Relaxed structures from a DFT study of a Si vacancy near the interface of Al2O3 on 4H-SiC(0001)

They can include metastable forms and reference structures, such as a clean host or a free molecule. Learned potentials proposed many of the starting structures, and made any amorphous part.

A periodic cell (Al50C75H4O81Si74, charge -1, net moment 3 μB), relaxed in r2SCAN:
284
Lattice="11.0974 0 0 -0.4268 11.0892 0 0.2194 0.2714 24.2736" pbc="T T T"
C 8.168 0.785 0.118
C 10.317 3.068 0.219
C 7.304 3.735 0.208
C 4.27 4.428 0.171
C 6.475 6.644 0.219
C 0.428 8.195 0.203
C 5.575 9.617 0.174
C 0.047 0.08 0.29
C 5.163 1.506 0.309
C 3.42 7.502 0.272
C 8.668 8.902 0.258
C 2.577 10.465 0.28
C 2.202 2.325 0.375
C 1.282 5.225 0.374
C 9.45 5.967 0.422
Si 6.474 0.254 0.803
Si 8.597 2.51 0.791
Si 5.596 3.26 0.84
Si 4.73 6.179 0.767
Si 6.881 8.389 0.791
Si 0.448 1.829 0.887
Si 7.721 5.437 0.902
Si 1.695 7.005 0.867
Si 3.913 9.196 0.899
Si 0.862 9.886 0.883
Si 8.99 10.671 0.856
Si 3.481 1.062 0.98
Si 2.627 4.045 1.003
Si 9.905 7.688 0.988
Si 10.696 4.73 1.053
C 6.46 0.289 2.718
C 8.593 2.513 2.719
C 5.592 3.262 2.743
C 4.727 6.217 2.702
C 6.898 8.429 2.707
C 3.463 1.051 2.821
C 0.482 1.795 2.778
C 2.61 4.017 2.846
C 7.724 5.46 2.783
C 1.742 6.958 2.77
C 9.875 7.698 2.837
C 3.881 9.196 2.769
C 0.904 9.917 2.771
C 9.015 10.658 2.751
C 10.709 4.733 2.881
Si 1.748 0.549 3.421
Si 9.859 1.294 3.397
Si 6.884 2.023 3.362
Si 3.905 2.781 3.437
Si 8.987 4.226 3.436
Si 6.01 4.989 3.392
Si 3.04 5.753 3.419
Si 8.154 7.194 3.407
Si 5.177 7.94 3.361
Si 2.178 8.683 3.412
Si 10.291 9.432 3.422
Si 7.307 10.153 3.379
Si 4.335 10.902 3.413
Si 0.902 3.504 3.464
Si 0.053 6.471 3.465
C 1.754 0.55 5.306
C 9.863 1.294 5.295
C 6.877 2.031 5.259
C 3.896 2.772 5.317
C 0.906 3.504 5.336
C 9.001 4.239 5.319
C 6.014 4.993 5.288
C 3.041 5.738 5.31
C 0.054 6.467 5.338
C 8.156 7.201 5.288
C 5.171 7.944 5.264
C 2.181 8.682 5.294
C 10.292 9.434 5.306
C 7.303 10.156 5.271
C 4.32 10.902 5.291
Si 6.451 0.292 5.917
Si 3.468 1.04 5.933
Si 0.474 1.776 5.941
Si 8.571 2.514 5.934
Si 5.609 3.264 5.926
Si 2.617 4.008 5.943
Si 7.723 5.484 5.933
Si 4.749 6.232 5.934
Si 9.859 7.705 5.938
Si 6.867 8.442 5.928
Si 3.906 9.179 5.936
Si 0.907 9.911 5.94
Si 9.001 10.656 5.927
Si 10.714 4.738 5.951
Si 1.764 6.964 5.955
C 6.476 0.444 7.74
C 3.458 1.05 7.813
C 0.478 1.778 7.821
C 8.578 2.516 7.821
C 5.602 3.277 7.813
C 2.614 4.005 7.825
C 10.718 4.736 7.83
C 7.734 5.476 7.814
C 4.747 6.226 7.822
C 1.764 6.945 7.836
C 9.874 7.708 7.814
C 6.977 8.331 7.758
C 3.756 9.142 7.771
C 0.903 9.913 7.822
C 9.005 10.659 7.81
Si 8.128 0.771 8.447
Si 5.173 1.526 8.433
Si 2.19 2.277 8.447
Si 10.282 3.004 8.438
Si 4.326 4.504 8.444
Si 9.436 5.989 8.448
Si 10.716 11.133 8.438
Si 7.31 3.769 8.456
Si 1.329 5.228 8.46
Si 6.451 6.721 8.472
Si 3.484 7.466 8.468
Si 0.483 8.18 8.453
Si 8.562 8.939 8.454
Si 2.629 10.417 8.461
C 8.121 0.784 10.344
C 5.17 1.558 10.306
C 10.272 2.991 10.32
C 4.323 4.495 10.341
C 9.457 6 10.324
C 8.576 8.936 10.333
C 10.721 11.122 10.323
C 2.194 2.285 10.359
C 7.319 3.792 10.376
C 1.328 5.21 10.367
C 6.468 6.696 10.363
C 3.457 7.447 10.369
C 0.487 8.168 10.352
C 2.604 10.43 10.367
C 5.587 9.663 10.638
Si 0.472 1.765 10.905
Si 8.557 2.502 10.893
Si 5.613 3.273 10.924
Si 2.621 4.008 10.947
Si 10.694 4.729 10.949
Si 8.991 10.654 10.915
Si 6.409 0.321 11.001
Si 3.483 1.069 10.956
Si 7.79 5.53 11.042
Si 4.762 6.225 10.96
Si 1.754 6.923 10.969
Si 9.862 7.723 10.964
Si 6.881 8.413 11.027
Si 3.866 9.171 10.98
Si 0.902 9.891 10.952
H 0.501 1.719 12.381
O 10.596 4.657 12.534
H 4.72 6.186 12.454
O 3.615 1.166 12.638
O 8.439 2.443 12.56
O 5.594 3.213 12.601
O 2.766 4.025 12.633
O 1.833 6.874 12.639
O 9.771 7.882 12.626
O 6.953 8.225 12.628
O 0.872 9.702 12.604
O 9.075 10.732 12.554
O 6.2 0.484 12.663
O 8.042 5.649 12.685
O 3.686 9.269 12.654
Al 4.238 10.877 13.493
Al 4.007 2.921 13.557
Al 9.32 4.114 13.632
Al 8.161 7.397 13.575
Al 6.886 2.299 13.708
Al 2.036 8.517 13.658
Al 10.18 9.443 13.683
Al 9.567 1.054 13.754
Al 2.545 5.448 13.916
O 10.312 2.634 14.138
O 10.478 11.132 14.423
O 7.974 1.018 14.621
O 5.097 1.932 14.637
O 7.712 3.739 14.593
O 8.73 8.891 14.63
O 2.716 10.19 14.632
O 3.927 4.41 14.731
O 2.885 7.105 14.731
O 0.491 8.779 14.776
O 2.019 1.703 14.894
Al 1.091 11.075 14.875
Al 0.692 2.826 15.047
O 1.26 4.573 14.958
O 9.746 5.228 15.044
O 5.158 10.459 15.142
O 7.625 6.812 15.252
Al 7.927 5.116 15.716
Al 6.686 11.181 15.787
Al 0.123 5.506 15.966
Al 3.822 9.626 16.07
Al 8.149 8.379 16.222
Al 4.726 1.386 16.254
Al 4.431 4.408 16.414
Al 2.836 7.174 16.484
O 10.948 2.404 16.635
O 0.967 6.9 16.625
Al 0.372 8.63 16.594
O 0.583 10.683 16.623
O 6.219 4.393 16.762
O 4.53 8.01 16.828
O 6.389 1.387 16.895
O 2.312 8.892 16.863
O 7.366 10.012 16.905
O 3.476 11.127 17.049
O 4.044 2.789 17.14
O 9.704 8.464 17.157
O 8.87 5.057 17.315
O 3.245 5.546 17.269
Al 0.225 0.952 17.551
O 0.329 4.719 17.632
Al 6.84 2.954 17.685
Al 10.024 3.577 17.745
O 7.288 7.448 17.724
Al 1.915 10.453 17.862
O 8.518 2.625 18.084
Al 5.623 7.78 18.207
O 1.835 1.116 18.376
Al 1.863 5.184 18.405
Al 8.635 6.469 18.357
O 9.65 11.237 18.539
Al 3.27 2.128 18.58
O 0.577 9.072 18.625
Al 7.12 10.311 18.686
O 5.539 9.484 18.891
Al 9.897 9.066 18.977
O 10.616 2.635 19.238
O 2.368 3.571 19.2
Al 9.141 1.469 19.397
O 6.154 3.46 19.356
O 9.818 7.23 19.417
O 2.681 10.019 19.367
O 4.593 1.196 19.478
O 5.353 6.459 19.517
O 7.361 0.811 19.554
O 8.186 9.298 19.613
O 1.685 6.444 19.681
Al 4.302 10.476 19.669
O 8.128 5.503 19.766
Al 1.779 8.424 19.832
Al 6.467 5.114 19.943
Al 1.002 2.844 20.106
Al 5.916 2.048 20.453
O 3.385 8.137 20.593
Al 9.429 6.282 20.922
O 10.205 9.703 20.943
O 1.511 1.372 21.034
Al 4.422 6.896 21.064
O 9.612 1.163 21.198
O 0.675 4.184 21.186
Al 1.502 5.816 21.427
Al 8.518 9.185 21.409
O 4.516 10.331 21.433
Al 11.15 0.265 21.485
O 1.366 9.08 21.521
O 4.418 2.561 21.602
O 3.418 5.473 21.597
O 11.017 6.844 21.732
O 8.281 7.394 21.71
O 7.202 2.339 21.788
O 6.442 5.145 21.781
O 5.731 7.882 21.849
O 9.248 4.688 22.013
Al 3.025 9.336 22.036
O 7.271 10.36 21.965
Al 2.976 1.445 22.123
Al 8.259 0.943 22.382
Al 7.654 3.956 22.52
Al -0.005 8.519 22.533
Al 5.754 9.6 22.486
Al 3.932 4.067 22.617
Al 6.882 6.785 22.569
Al 10.843 4.201 22.736
O 2.749 10.963 23.024
O 0.384 0.36 23.137
O 3.518 8.037 23.114
O 9.367 9.147 23.114
O 2.594 2.822 23.171
O 1.227 5.258 23.217
H 5.358 1.769 23.489
H 9.722 6.287 23.608

A periodic cell (Al50C75H4O81Si74, charge +1, net moment 1 μB), relaxed in r2SCAN:
284
Lattice="11.0974 0 0 -0.4268 11.0892 0 0.2194 0.2714 24.2736" pbc="T T T"
C 8.172 0.792 0.126
C 10.323 3.076 0.224
C 7.31 3.745 0.214
C 4.276 4.436 0.176
C 6.476 6.655 0.228
C 0.429 8.203 0.215
C 5.577 9.624 0.187
C 0.051 0.083 0.303
C 5.169 1.513 0.321
C 3.421 7.514 0.297
C 8.667 8.908 0.268
C 2.582 10.473 0.297
C 2.211 2.33 0.383
C 1.287 5.234 0.38
C 9.454 5.976 0.431
Si 6.479 0.261 0.801
Si 8.603 2.518 0.786
Si 5.602 3.269 0.837
Si 4.732 6.187 0.768
Si 6.883 8.399 0.795
Si 0.454 1.835 0.882
Si 7.724 5.45 0.903
Si 1.695 7.015 0.877
Si 3.917 9.207 0.915
Si 0.868 9.889 0.893
Si 8.991 10.676 0.861
Si 3.488 1.066 0.992
Si 2.632 4.052 1
Si 9.905 7.696 0.995
Si 10.701 4.738 1.052
C 6.467 0.299 2.733
C 8.599 2.523 2.727
C 4.728 6.223 2.712
C 6.895 8.441 2.729
C 3.475 1.05 2.844
C 0.49 1.797 2.781
C 5.598 3.269 2.75
C 2.613 4.02 2.849
C 7.726 5.478 2.796
C 1.745 6.969 2.792
C 3.891 9.207 2.799
C 0.914 9.916 2.792
C 9.015 10.662 2.771
C 10.715 4.741 2.885
C 9.869 7.703 2.857
Si 6.891 2.034 3.348
Si 1.753 0.551 3.422
Si 9.867 1.301 3.391
Si 3.908 2.787 3.433
Si 8.993 4.241 3.428
Si 6.012 4.998 3.384
Si 3.038 5.755 3.419
Si 8.145 7.212 3.426
Si 5.179 7.942 3.368
Si 2.194 8.69 3.436
Si 10.298 9.435 3.426
Si 7.305 10.163 3.385
Si 4.354 10.908 3.427
Si 0.905 3.507 3.459
Si 0.053 6.478 3.469
C 1.762 0.545 5.313
C 9.867 1.298 5.296
C 6.89 2.056 5.27
C 3.901 2.77 5.319
C 0.905 3.502 5.338
C 9.004 4.259 5.315
C 6.015 4.999 5.284
C 3.034 5.732 5.315
C 0.047 6.476 5.348
C 8.129 7.233 5.338
C 5.168 7.934 5.278
C 2.215 8.688 5.348
C 10.302 9.434 5.316
C 7.296 10.17 5.324
C 4.352 10.905 5.354
Si 6.484 0.359 5.896
Si 3.468 1.04 5.921
Si 0.481 1.775 5.935
Si 8.593 2.54 5.909
Si 5.607 3.283 5.901
Si 2.613 4.001 5.938
Si 10.717 4.742 5.948
Si 7.718 5.493 5.928
Si 4.739 6.215 5.927
Si 9.849 7.712 5.944
Si 0.919 9.907 5.945
Si 9.018 10.658 5.914
Si 1.76 6.958 5.957
Si 6.824 8.453 5.977
Si 3.943 9.162 5.982
C 3.499 1.004 7.798
C 0.485 1.752 7.821
C 8.571 2.53 7.796
C 5.624 3.267 7.787
C 2.611 3.972 7.824
C 10.708 4.725 7.831
C 7.724 5.489 7.807
C 4.733 6.181 7.816
C 1.743 6.933 7.837
C 9.814 7.716 7.819
C 0.94 9.881 7.828
C 8.973 10.644 7.79
C 6.692 8.487 7.9
C 4.055 9.127 7.911
Si 8.153 0.817 8.389
Si 5.165 1.582 8.398
Si 10.29 2.988 8.446
Si 4.312 4.469 8.449
Si 10.729 11.111 8.444
Si 2.198 2.249 8.457
Si 7.316 3.784 8.456
Si 1.322 5.201 8.466
Si 9.425 5.981 8.452
Si 6.423 6.68 8.476
Si 3.46 7.398 8.474
Si 0.453 8.161 8.464
Si 8.49 8.933 8.461
Si 2.676 10.366 8.478
C 5.472 9.206 8.597
C 5.54 9.512 10.134
C 5.182 1.501 10.241
C 8.077 0.737 10.261
C 10.252 2.948 10.324
C 4.321 4.434 10.338
C 9.444 5.975 10.32
C 8.547 8.906 10.323
C 10.71 11.083 10.318
C 2.194 2.235 10.36
C 7.316 3.768 10.363
C 1.316 5.159 10.365
C 6.448 6.642 10.351
C 3.429 7.368 10.357
C 0.467 8.13 10.354
C 2.604 10.38 10.366
Si 6.366 0.166 10.839
Si 0.463 1.725 10.91
Si 8.523 2.462 10.889
Si 5.628 3.222 10.915
Si 10.677 4.697 10.943
Si 3.855 9.085 10.929
Si 8.97 10.621 10.892
Si 3.487 1.014 10.954
Si 2.614 3.96 10.957
Si 7.78 5.509 11.044
Si 4.748 6.165 10.966
Si 1.727 6.872 10.978
Si 9.839 7.697 10.97
Si 6.845 8.367 10.968
Si 0.892 9.848 10.957
H 0.496 1.684 12.384
O 5.695 11.165 12.445
O 8.392 2.377 12.539
O 10.591 4.667 12.526
H 4.715 6.13 12.456
O 9.031 10.745 12.519
O 3.665 1.111 12.62
O 5.61 3.135 12.579
O 2.764 3.975 12.632
O 1.802 6.828 12.639
O 9.716 7.893 12.619
O 6.864 8.271 12.569
O 3.74 9.154 12.579
O 0.871 9.663 12.598
O 8.002 5.686 12.673
Al 4.249 10.713 13.426
Al 3.993 2.86 13.572
Al 8.078 7.443 13.556
Al 9.535 1.061 13.723
Al 9.374 4.169 13.682
Al 1.982 8.449 13.681
Al 10.147 9.433 13.697
Al 6.914 2.425 13.794
Al 2.544 5.404 13.934
O 10.299 2.639 14.122
O 10.473 11.134 14.373
O 7.923 1.032 14.576
O 5.174 1.965 14.636
O 7.758 3.805 14.588
O 8.66 8.93 14.606
O 2.71 10.113 14.559
O 3.931 4.379 14.721
O 2.864 7.07 14.726
O 2.041 1.696 14.817
O 0.445 8.744 14.772
Al 1.094 11.063 14.84
Al 0.694 2.804 15.035
O 1.253 4.55 14.957
O 9.766 5.28 15.058
O 5.154 10.432 15.09
O 7.598 6.833 15.232
Al 7.929 5.16 15.748
Al 6.671 11.167 15.757
Al 0.143 5.503 15.988
Al 3.823 9.611 16.043
Al 4.746 1.393 16.241
Al 8.136 8.392 16.221
Al 4.443 4.401 16.41
Al 2.841 7.166 16.487
O 10.963 2.392 16.619
O 0.98 6.894 16.643
Al 0.369 8.619 16.604
O 0.592 10.695 16.589
O 6.24 4.381 16.744
O 4.531 8.005 16.814
O 2.309 8.891 16.826
O 6.403 1.374 16.887
O 7.354 10.016 16.892
O 3.474 11.125 16.984
O 4.054 2.783 17.131
O 9.697 8.467 17.142
O 8.884 5.068 17.321
O 3.257 5.536 17.261
Al 0.239 0.949 17.557
O 0.346 4.705 17.636
Al 6.854 2.943 17.691
Al 10.041 3.57 17.748
O 7.29 7.444 17.712
Al 1.929 10.451 17.831
O 8.535 2.62 18.078
Al 5.626 7.782 18.198
O 1.855 1.103 18.364
Al 1.879 5.178 18.411
Al 8.647 6.485 18.364
O 9.663 11.219 18.536
Al 3.281 2.127 18.579
O 0.578 9.082 18.605
Al 7.114 10.318 18.678
O 5.54 9.481 18.887
Al 9.894 9.092 18.972
O 10.642 2.61 19.225
O 2.38 3.565 19.204
O 2.705 9.99 19.322
Al 9.155 1.459 19.397
O 6.165 3.462 19.352
O 9.824 7.253 19.421
O 4.602 1.19 19.469
O 5.358 6.463 19.511
O 7.368 0.818 19.552
O 8.18 9.309 19.609
O 1.694 6.446 19.676
Al 4.307 10.471 19.672
O 8.137 5.516 19.769
Al 1.777 8.435 19.829
Al 6.477 5.119 19.942
Al 1.015 2.843 20.115
Al 5.927 2.047 20.449
O 3.364 8.132 20.628
Al 9.437 6.298 20.924
O 1.524 1.37 21.044
O 10.199 9.702 20.954
Al 4.426 6.895 21.05
O 9.624 1.162 21.2
O 0.682 4.188 21.188
Al 1.512 5.823 21.424
Al 8.51 9.191 21.406
O 4.505 10.335 21.439
Al 11.164 0.261 21.492
O 1.361 9.127 21.518
O 4.43 2.558 21.604
O 3.426 5.475 21.601
O 11.031 6.858 21.735
O 8.281 7.402 21.714
O 7.211 2.344 21.793
O 6.445 5.149 21.783
O 5.721 7.883 21.858
O 9.255 4.7 22.021
O 7.264 10.366 21.972
Al 2.994 1.444 22.127
Al 3.02 9.339 22.052
Al 8.265 0.946 22.379
Al 7.662 3.963 22.516
Al -0.008 8.539 22.527
Al 5.747 9.604 22.489
Al 3.946 4.069 22.612
Al 6.881 6.791 22.569
Al 10.849 4.21 22.734
O 2.761 10.968 23.05
O 3.517 8.062 23.148
O 9.36 9.152 23.126
O 0.385 0.344 23.151
O 2.615 2.818 23.183
O 1.232 5.266 23.224
H 5.358 1.772 23.5
H 9.726 6.299 23.617

A periodic cell (Al50C75H4O81Si74, charge -1, net moment 1 μB), relaxed in r2SCAN:
284
Lattice="11.0974 0 0 -0.4268 11.0892 0 0.2194 0.2714 24.2736" pbc="T T T"
C 8.173 0.789 0.139
C 10.323 3.072 0.231
C 7.311 3.742 0.224
C 4.281 4.431 0.187
C 6.482 6.655 0.232
C 0.434 8.2 0.216
C 5.581 9.626 0.196
C 0.052 0.08 0.309
C 5.174 1.509 0.337
C 3.428 7.513 0.301
C 8.673 8.907 0.272
C 2.586 10.47 0.307
C 2.214 2.326 0.396
C 1.291 5.231 0.385
C 9.457 5.973 0.431
Si 6.483 0.26 0.841
Si 8.6 2.514 0.814
Si 4.737 6.186 0.783
Si 6.887 8.4 0.815
Si 0.456 1.831 0.897
Si 5.608 3.262 0.866
Si 7.728 5.448 0.916
Si 1.702 7.013 0.887
Si 3.924 9.208 0.935
Si 0.873 9.888 0.904
Si 8.992 10.674 0.883
Si 3.496 1.061 1.016
Si 2.636 4.048 1.015
Si 9.908 7.692 1.003
Si 10.704 4.735 1.061
C 8.595 2.518 2.745
C 4.733 6.223 2.715
C 6.901 8.444 2.734
C 6.473 0.294 2.758
C 0.491 1.795 2.785
C 5.606 3.262 2.771
C 7.731 5.476 2.799
C 1.751 6.969 2.793
C 3.9 9.211 2.807
C 0.92 9.914 2.791
C 9.015 10.658 2.782
C 3.483 1.046 2.86
C 2.617 4.019 2.856
C 10.719 4.739 2.887
C 9.874 7.7 2.855
Si 1.758 0.549 3.434
Si 9.866 1.296 3.413
Si 6.889 2.013 3.422
Si 8.995 4.237 3.442
Si 6.016 4.995 3.4
Si 3.045 5.754 3.429
Si 8.147 7.214 3.438
Si 5.186 7.946 3.381
Si 2.205 8.692 3.446
Si 10.302 9.433 3.435
Si 3.914 2.782 3.457
Si 0.908 3.504 3.47
Si 0.058 6.477 3.476
Si 7.301 10.167 3.453
Si 4.373 10.91 3.498
C 1.755 0.546 5.31
C 9.866 1.294 5.304
C 6.889 2.06 5.328
C 3.901 2.771 5.331
C 0.908 3.502 5.34
C 9.013 4.263 5.317
C 6.016 5.01 5.286
C 3.04 5.734 5.317
C 0.059 6.474 5.347
C 8.138 7.23 5.34
C 5.176 7.942 5.281
C 2.225 8.687 5.348
C 10.319 9.425 5.31
C 7.291 10.175 5.351
C 4.374 10.912 5.39
Si 3.47 1.027 5.94
Si 0.474 1.771 5.944
Si 8.586 2.539 5.931
Si 5.614 3.286 5.928
Si 2.618 4 5.946
Si 7.723 5.493 5.931
Si 4.747 6.229 5.931
Si 9.858 7.71 5.943
Si 0.929 9.906 5.948
Si 9.016 10.64 5.926
Si 10.721 4.742 5.952
Si 1.77 6.963 5.958
Si 6.84 8.477 5.972
Si 3.959 9.192 5.981
Si 6.512 0.436 6.299
C 3.388 1.038 7.806
C 0.463 1.767 7.823
C 8.593 2.553 7.801
C 5.6 3.32 7.798
C 2.606 3.989 7.827
C 10.721 4.733 7.832
C 7.73 5.489 7.808
C 4.731 6.209 7.817
C 1.754 6.944 7.837
C 9.831 7.703 7.817
C 0.976 9.874 7.829
C 9.1 10.606 7.794
C 6.711 8.492 7.9
C 4.071 9.153 7.915
Si 8.174 0.741 8.217
Si 5.143 1.526 8.234
Si 2.167 2.261 8.449
Si 10.279 2.994 8.44
Si 7.307 3.769 8.437
Si 4.315 4.488 8.44
Si 9.432 5.976 8.444
Si 8.524 8.938 8.446
Si -0.329 11.105 8.435
Si 1.328 5.212 8.458
Si 6.432 6.685 8.467
Si 3.47 7.424 8.466
Si 0.465 8.169 8.457
Si 2.686 10.392 8.466
C 5.489 9.21 8.59
C 5.55 9.51 10.129
C 8.081 0.719 10.19
C 5.181 1.49 10.174
C 10.257 2.949 10.324
C 7.32 3.76 10.349
C 4.321 4.44 10.334
C 9.45 5.972 10.319
C 8.559 8.901 10.315
C 10.724 11.088 10.315
C 2.19 2.245 10.36
C 1.318 5.168 10.361
C 6.456 6.639 10.351
C 3.435 7.374 10.355
C 0.474 8.137 10.356
C 2.612 10.387 10.364
Si 6.373 0.186 10.781
Si 8.521 2.43 10.834
Si 8.967 10.632 10.849
Si 3.509 1.033 10.914
Si 0.466 1.728 10.904
Si 5.624 3.196 10.854
Si 2.617 3.964 10.938
Si 10.682 4.692 10.935
Si 3.863 9.095 10.913
Si 0.901 9.862 10.947
Si 7.783 5.492 11.027
Si 4.753 6.164 10.956
Si 1.733 6.878 10.965
Si 9.845 7.697 10.956
Si 6.855 8.368 10.954
H 0.49 1.681 12.382
H 4.711 6.138 12.45
O 5.705 11.188 12.411
O 8.398 2.349 12.508
O 5.624 3.128 12.541
O 10.61 4.672 12.525
O 9.036 10.734 12.492
O 3.675 1.131 12.604
O 2.772 3.984 12.625
O 1.808 6.834 12.635
O 9.721 7.887 12.616
O 6.873 8.261 12.563
O 3.742 9.163 12.574
O 0.875 9.68 12.599
O 8.02 5.664 12.669
Al 4.258 10.738 13.384
Al 4.036 2.879 13.515
Al 8.085 7.429 13.537
Al 9.365 4.172 13.647
Al 9.523 1.064 13.678
Al 6.921 2.409 13.741
Al 2 8.461 13.652
Al 10.123 9.443 13.661
Al 2.546 5.402 13.908
O 10.282 2.64 14.117
O 10.433 11.129 14.38
O 7.92 1.027 14.56
O 5.176 1.977 14.619
O 7.751 3.792 14.568
O 8.657 8.919 14.599
O 2.71 10.104 14.556
O 3.94 4.383 14.706
O 2.867 7.067 14.719
O 1.999 1.643 14.846
O 0.448 8.777 14.762
Al 1.06 11.011 14.816
Al 0.681 2.78 15.021
O 1.261 4.531 14.951
O 9.764 5.264 15.051
O 5.145 10.453 15.082
O 7.602 6.822 15.226
Al 7.938 5.145 15.726
Al 6.671 11.172 15.744
Al 0.147 5.486 15.969
Al 3.812 9.613 16.021
Al 4.737 1.381 16.21
Al 8.133 8.385 16.208
Al 4.438 4.389 16.393
Al 2.835 7.161 16.474
O 10.948 2.389 16.621
O 0.968 6.892 16.618
Al 0.36 8.619 16.586
O 0.574 10.664 16.59
O 6.231 4.372 16.742
O 4.528 8.004 16.809
O 2.305 8.882 16.825
O 6.391 1.37 16.879
O 7.348 10.013 16.883
O 3.467 11.12 16.981
O 4.044 2.771 17.116
O 9.69 8.461 17.141
O 8.877 5.062 17.314
O 3.25 5.529 17.254
Al 0.23 0.932 17.53
O 0.343 4.704 17.631
Al 6.841 2.935 17.686
Al 10.034 3.567 17.746
O 7.283 7.441 17.708
Al 1.924 10.439 17.824
O 8.524 2.62 18.078
Al 5.619 7.779 18.196
O 1.841 1.09 18.353
Al 1.877 5.167 18.408
Al 8.639 6.477 18.356
O 9.653 11.228 18.528
Al 3.272 2.109 18.562
O 0.575 9.068 18.612
Al 7.113 10.315 18.671
O 5.538 9.478 18.885
Al 9.893 9.079 18.976
O 10.624 2.628 19.239
O 2.373 3.55 19.195
O 2.704 9.985 19.318
Al 9.149 1.461 19.399
O 6.157 3.459 19.353
O 9.818 7.241 19.416
O 7.363 0.813 19.545
O 4.595 1.186 19.468
O 5.354 6.463 19.516
O 8.178 9.304 19.605
O 1.696 6.433 19.676
Al 4.305 10.467 19.674
O 8.131 5.51 19.764
Al 1.775 8.431 19.835
Al 6.471 5.116 19.948
Al 1.007 2.84 20.118
Al 5.916 2.048 20.457
O 3.362 8.127 20.629
Al 9.435 6.291 20.924
O 10.196 9.705 20.939
O 1.52 1.366 21.043
Al 4.426 6.897 21.068
O 9.616 1.157 21.202
O 0.684 4.182 21.195
Al 1.513 5.816 21.431
Al 8.511 9.191 21.41
O 4.508 10.327 21.438
Al 11.156 0.258 21.498
O 1.359 9.123 21.521
O 4.426 2.554 21.606
O 3.429 5.468 21.606
O 11.031 6.857 21.727
O 8.28 7.399 21.708
O 7.209 2.342 21.792
O 6.449 5.149 21.786
O 5.728 7.885 21.859
O 9.255 4.696 22.018
O 7.264 10.365 21.971
Al 2.986 1.443 22.14
Al 3.018 9.339 22.064
Al 8.264 0.945 22.4
Al 7.662 3.96 22.532
Al -0.002 8.529 22.545
Al 5.748 9.605 22.506
Al 3.947 4.065 22.633
Al 6.886 6.792 22.581
Al 10.849 4.207 22.748
O 2.762 10.966 23.05
O 3.524 8.054 23.145
O 9.364 9.148 23.122
O 0.38 0.344 23.152
O 2.613 2.818 23.189
O 1.233 5.268 23.224
H 5.369 1.764 23.517
H 9.726 6.295 23.617
